Calculated properties

When Hg on Ga's site in zinc-blende GaP (F-43m) (net spin 1 μB at charge 0 and 0 μB at charge -1) is calculated with DD-r2SCAN (remark: depends on the cell's size; such values missed their lab check), the spectral width of the emission at T = 0 K (e⁻ capture, initial q = 0) is 0.11 eV and the FWHM at 0 K of the luminescence from hole capture by a centre of charge -1 is 0.09 eV. When the Ge–Au complex (Ge_Si–Au_Si) in diamond cubic silicon (net magnetization 3 μB (q = 0), 2 μB (q = -1), metastable geometry for q = -1) is calculated with HISS (remark: the spin is unsure; the pair isn't bound at some charges; such values missed their lab check), the spectral width of the emission at T = 0 K (e⁻ capture, initial q = 0) is 0.11 eV and the FWHM at 0 K of the luminescence from hole capture by a centre of charge -1 is 0.13 eV. When Cd-site Zr (Zr_Cd) in zinc-blende cadmium telluride (F-43m) (net spin moment: 0 μB for charge +2, 1 μB for charge +1) is calculated with DD-r2SCAN (remark: such values missed their lab check), the spectral width of the emission at T = 0 K (e⁻ capture, initial q = +2) is 0.15 eV and the FWHM at 0 K of the luminescence from hole capture by a centre of charge +1 is 0.14 eV. When Ni on Y's site in cubic Y2O3 (Ia-3) (on the Y site with 6 O neighbours at a mean 2.28 Å, net spin 1 μB at charge 0 and 2 μB at charge -1) is calculated with DD-r2SCAN (remark: such values missed their lab check), the spectral width of the emission at T = 0 K (e⁻ capture, initial q = 0) is 0.64 eV. We ran HISS on the H–Zn complex (H_i–Zn_Al) in wurtzite aluminum nitride (P63mc) (net spin moment: 1 μB for charge +1, 0 μB for charge 0) (remark: such values missed their lab check) and found that its spectral width of the emission at T = 0 K (e⁻ capture, initial q = +1) is 0.56 eV. We ran HSE06 hybrid DFT on Zr-site Ti (Ti_Zr) in monoclinic zirconia (P21/c) (net spin moment: 1 μB for charge -1, 2 μB for charge -2) (remark: the host also self-traps holes; such values missed their lab check) and found that its FWHM at 0 K of the luminescence from hole capture by a centre of charge -2 is 0.56 eV. When the vacancy–S complex (V_Ga–S_N) in wurtzite gallium nitride (net magnetization 3 μB (q = +1), 2 μB (q = 0), metastable geometry for q = 0) is calculated with DD-r2SCAN (remark: the spin is unsure; such values missed their lab check), the spectral width of the emission at T = 0 K (e⁻ capture, initial q = +1) is 0.40 eV and the FWHM at 0 K of the luminescence from hole capture by a centre of charge 0 is 0.41 eV. When the Be–vacancy pair (V_C–Be_C) in carbon (C) (Fd-3m) (net spin moment: 0 μB for charge 0, 1 μB for charge -1) is calculated with HSE06 hybrid DFT (remark: such values missed their lab check), the FWHM at 0 K of the luminescence from hole capture by a centre of charge -1 is 0.18 eV. We ran HSE06 hybrid DFT on B-site vanadium in cubic boron nitride (net spin moment: 0 μB for charge +2, 1 μB for charge +1) (remark: such values missed their lab check) and found that its spectral width of the emission at T = 0 K (e⁻ capture, initial q = +2) is 0.63 eV. We ran HISS on a missing Ge atom (V_Ge) in rutile germanium dioxide (net spin moment: 2 μB for charge 0, 1 μB for charge -1) (remark: the same atoms are lower as another defect; such values missed their lab check) and found that its spectral width of the emission at T = 0 K (e⁻ capture, initial q = 0) is 0.69 eV and its FWHM at 0 K of the luminescence from hole capture by a centre of charge -1 is 0.56 eV. When the Mg–B complex (Mg_Si–B_Si) in 4H-silicon carbide (P63mc) (Si(k) and Si(k) sites, total magnetization 2 μ_B (q = -1) and 1 μ_B (q = -2)) is calculated with HSE06 hybrid DFT (remark: the spin is unsure; such values missed their lab check), the spectral width of the emission at T = 0 K (e⁻ capture, initial q = -1) is 0.40 eV and the FWHM at 0 K of the luminescence from hole capture by a centre of charge -2 is 0.34 eV. We ran HSE06 hybrid DFT on Ga-site Au (Au_Ga) in CuAu-I ordered GaInAs2 (P-4m2) (net spin moment: 0 μB for charge 0, 1 μB for charge -1) (remark: the spin is unsure; such values missed their lab check) and found that its spectral width of the emission at T = 0 K (e⁻ capture, initial q = 0) is 0.09 eV and its FWHM at 0 K of the luminescence from hole capture by a centre of charge -1 is 0.08 eV.